DFT results

Compound	Space group	System	Theory	Remark	Result	experimental value
hexagonal WSi2	P6222	-	r²SCAN	-	lattice constant a 4.581 Å; lattice constant c 6.613 Å; density 9.948 g/cm³; mean distance to the nearest neighbour 2.564 Å; shortest distance between two atoms 2.558 Å	a = 4.61, c = 6.415 Å (hexagonal C40, metastable phase), density 10.12 g/cm³ (CrSi2 type (C40), X-ray density)
CdPb3O4	No. 99	two-dimensional structure, 2 layers	PBE0@PBE	doubtful	electron affinity 2.12 eV	-
SnGeSb4Te8	No. 12	-	HSE06@PBE	doubtful: the step to a band edge, which was taken from another method's bands, may not hold here	calculated band gap 0.28 eV	-
La2Al2I	P63/mmc	neutral I vacancy, 30-atom cell, from the pure elements	GGA-PBEsol	-	formation energy 4.00 eV	-